First-principles data

With HISS, we obtain for vacant O site near the boundary between non-crystalline Al2O3 and non-crystalline InGaZn4O7 (1.0 Å into the amorphous InGaZn4O7 from interface 1, total charge +2, reaction: H in the O vacancy + H on a nearby anion → the vacancy + H2) (remark: one path at one site in one model; not checked against measurements) an Ea (forward) of 1.00 eV, an activation energy for the reverse reaction, Ea,r of 0.66 eV and a reaction energy (negative = exothermic) of 0.34 eV.
Calculations on the reaction Ti(CH3NCH2)(N(CH3)2)Cl2* → Ti(N(CH3)2)Cl2* + CH3NCH2* on N/Ti-terminated TiN(100) with RPBE//rev-vdW-DF2 yield an activation energy from the adsorbed reactant of 1.15 eV.
With RPBE, we obtain for a Si dangling bond (backed by three Si, a model of the Pb1 centre) near the interface of interface between SiO2 and Si(001) (0.6 Å into the Si from interface 2, total charge 0, reaction: Si-H + HF → Si-F + H2) (remark: one path at one site in one model; not checked against measurements) an Ea (forward) of 1.39 eV.
With optB88-vdW//rev-vdW-DF2, we obtain for the reaction CH3N(CH)CCH* → CH3NCCH* + CH* on Al/Co-terminated CoAl(110) (remark: the same calculation in rev-vdW-DF2 missed its lab check) an activation energy from the adsorbed reactant of 0.60 eV.
Calculations on an O atom (bonded to Ru, and to 3 Ru of the surface; one of 2 alike) of intact adsorbed RuO4 on Ru(0001) surface with a 1/4 ML p(2×2) oxygen adlayer in hcp hollow sites (adsorbed at an areal density of 0.99/nm²) with RPBE ΔSCF on r2SCAN+rVV10 geometries (remark: its lab check passed, but had no case like this; partly dissociated, with a bond stretched by over 18%; at best metastable, as a reacted form is lower) yield a BE(O 1s) relative to the Fermi edge with single-line experimental calibration of 530.41 eV.
Calculations on the acidic hydrolysis of SiH2(SiH3)–Cl (a cluster model for Si after halogen-based etching) at its Si–Cl bond by H3O⁺ in water (with 3 extra explicit water molecules and 1 M etchant, via an associative route) with LC-ωPBE-D3(BJ)/SMD//B3LYP-D4 (remark: this method missed its lab check; probably too high, as the hydronium must stay beside the bond) yield a ΔGRC relative to isolated reactants (T = 25 °C) of 35.7 kJ mol⁻¹, a Gibbs free energy change for forming the intermediate adduct from the separated reactants at 25 °C of 54.6 kJ mol⁻¹, a ΔG(TS2, Si–Cl cleavage + H transfer) vs. separated reactants at 25 °C of 68.7 kJ mol⁻¹ and a Gibbs free energy of the product complex relative to the separated reactants at 25 °C of 59.9 kJ mol⁻¹.
With PBEsol on r2SCAN+rVV10 geometries, we obtain for Hf in place of Zr at the 180° domain wall on (010) in polar orthorhombic (Pca21) ZrO2 (with the tetragonal pattern kept and the polar layers in register, charge 0, defect at (0, 0, 0) of the non-polar parent's cell, one defect per 54 Å² of wall, wall moving with oxygen staying in its cation tetrahedron) (remark: not checked against measurements) an easier-direction activation barrier for a domain-wall step across the defect of 0.088 eV, an energy barrier for the domain wall to step through the defect in the harder direction of 0.125 eV, a highest overall energy barrier for domain-wall motion past the defect in the easier direction of 0.140 eV, a ΔE_barrier for the DW to pass the defect, overall, harder direction of 0.141 eV and an activation energy for motion of an equal area of pristine domain wall of 0.098 eV.
With DFT (r2SCAN), we obtain for Mo on Al's site in α-Al2O3 (R-3c) (in its lowest form at each charge) (remark: the supercell may bias an open shell's anisotropy; not checked against measurements) a formation energy sensitivity to equibiaxial tensile strain in the (001) plane for the defect with charge 0, ∂E_form/∂ε of -249 meV/% and a strain derivative of the defect formation energy under uniaxial tension along [100], charge state 0 of -88 meV/%.
With DD-RSH-CAM, we obtain for Al_Si in zircon (ZrSiO4) (remark: a lower state may be missing; this method missed its lab check on levels) a zero-phonon line energy E_ZPL for capture of an electron by the defect with charge 0 of 6.13 eV, a relaxation energy for electron capture in charge state 0 of 1.56 eV, an avg. phonon energy (e⁻ capture at q = 0) of 62 meV, a Huang–Rhys factor (lower bound) for electron capture in the 0 charge state of 25.2, a classical activation energy for non-radiative electron capture by a centre of charge 0 of 3.34 eV and a PL peak position for radiative electron capture by the 0 charge state of 4.57 eV.
Calculations on the band of the symmetric N-H stretch of weakly hydrogen-bonded NH2 bonded to Si (one mode per cell) at the reacting site after the step N-H* + SiMe3Cl → N-SiMe3* + HCl on (0001) face of beta-Si3N4 carrying 6.0 NH2 sites and 6.0 NH sites per nm² (simulation cell of 1.5 nm²) with DFT (PBEsol) (remark: such values missed their lab check in r2SCAN+rVV10; the product may have lower forms) yield a harmonic vibrational frequency of 3377 cm^-1.
With detailed balance with unit sticking on optB88-vdW//rev-vdW-DF2, we obtain for SiH3Br on Si-terminated Mo5Si3(110) (remark: the same calculation in rev-vdW-DF2 missed its lab check on binding energies) a log10 k_des(200 °C) in s⁻¹ of 3.7, a log10 k_des(300 °C) in s⁻¹ of 5.9 and a log10 k_des(400 °C) in s⁻¹ of 7.5.
With PBEsol on rescaled r2SCAN geometries, we obtain for Cl trapped at a vacancy of Ti in TiAl3 (I4/mmm) (Cl next to 3 Ti and 9 Al, one Al atom moved from its own site to a site of Ti, including the vacancy's formation, Cl taken from HCl with release of H2, removed Ti referred to the pure element) (remark: not checked against measurements) a heat of solution without zero-point correction of 3.51 eV and a heat of solution with the ZPE correction calculated in r2SCAN of 3.50 eV.